Calculated properties

crystal	system	method	remark	min. Cu-Cu bond distance [angstrom]	d_max(Cu–Cu) [angstrom]	surface–adsorbate Cu–O bond length [angstrom]
bare (111)-oriented copper surface	surface Cu atom (bonded to 9 Cu, and to O of the adsorbate; 0.1 Å above the adsorbate-free surface's top heavy atom; one of 3 alike) beside the adsorbed product of the step H2O → OH* + H* (H2O dissociates at a bond to H), adsorbate coverage of 1.14 per nm²	r2SCAN+rVV10	the product may have lower forms	2.45	2.68	2.00